PET-MAD-S 1.6 (machine-learned potential) gives CaCo2Si2 [I4/mmm] (+2.4% biaxial strain in (001), no Poisson relaxation) a total energy per atom referenced to zero strain of 15.19 meV atom⁻¹ and a ⟨σ∥⟩ (tension positive) of 6.532 GPa.